According to r2SCAN shifted to the HSE06 gap, Cs2Ru(NO)Cl5·2H2O (P21/c) has a refractive index extrapolated to infinite wavelength of 1.77, an optical permittivity ε_opt of 3.13, a refractive index at 589 nm of 1.81, a long-wavelength refractive-index anisotropy of 0.084, a refractive-index anisotropy at 589 nm of 0.102 and a Vd of 22.
According to r2SCAN+rVV10 shifted to the HSE06 gap, LiPb2GaBr6 (R3) has a refractive index extrapolated to infinite wavelength of 2.17, an optical permittivity ε_opt of 4.72, a refractive index at 589 nm of 2.29, a long-wavelength refractive-index anisotropy of 0.014, a refractive-index anisotropy at 589 nm of 0.013 and a Vd of 13.
At the r2SCAN shifted to the HSE06 gap level, KLuZnS3 (Cmcm) shows a refractive index extrapolated to infinite wavelength of 2.17, an optical permittivity ε_opt of 4.69, a refractive index at 589 nm of 2.25, a long-wavelength refractive-index anisotropy of 0.105, a refractive-index anisotropy at 589 nm of 0.123 and a Vd of 20.
At the r2SCAN+rVV10 shifted to the HSE06 gap level, C24H22O4 (P-1) shows a refractive index extrapolated to infinite wavelength of 1.81, an optical permittivity ε_opt of 3.29, a refractive index at 589 nm of 1.87, a long-wavelength refractive-index anisotropy of 0.409, a refractive-index anisotropy at 589 nm of 0.487 and a Vd of 18.
At the r2SCAN+U shifted to the HSE06 gap level, CaNiNpO6 (C2/c) shows a refractive index extrapolated to infinite wavelength of 2.28, an optical permittivity ε_opt of 5.19, a refractive index at 589 nm of 2.46, a long-wavelength refractive-index anisotropy of 0.326, a refractive-index anisotropy at 589 nm of 0.409 and a direct absorption onset at α = 1 μm⁻¹ of 2.48 eV.
According to r2SCAN shifted to the HSE06 gap, YBiO3 (Pnma) has a refractive index extrapolated to infinite wavelength of 2.23, an optical permittivity ε_opt of 4.97, a refractive index at 589 nm of 2.31, a long-wavelength refractive-index anisotropy of 0.070, a refractive-index anisotropy at 589 nm of 0.076 and a Vd of 22.
At the r2SCAN+U+rVV10 shifted to the HSE06 gap level, KMnInBr4 (P21/m) shows a refractive index extrapolated to infinite wavelength of 1.92, an optical permittivity ε_opt of 3.69, a refractive index at 589 nm of 1.99, a long-wavelength refractive-index anisotropy of 0.061, a refractive-index anisotropy at 589 nm of 0.071 and a Vd of 18.
According to r2SCAN shifted to the HSE06 gap, Ca9Ga10Nb2Si6O42 (P1) has a refractive index extrapolated to infinite wavelength of 1.83, an optical permittivity ε_opt of 3.35, a refractive index at 589 nm of 1.95, a long-wavelength refractive-index anisotropy of 0.055, a refractive-index anisotropy at 589 nm of 0.180 and a direct absorption onset at α = 1 μm⁻¹ of 2.21 eV.